Calculated properties

Q: What does r2SCAN+rVV10 give for monoclinic MoZrVTe6 (space group Cm)?
A: The ρ is 6.938 g cm⁻³, the mean nearest-neighbour distance is 2.711 Å, the unit cell dimension a is 14.69 Å, the cell length b is 3.685 Å, the unit-cell parameter c is 9.439 Å and the conventional unit cell angle β is 109.8 deg.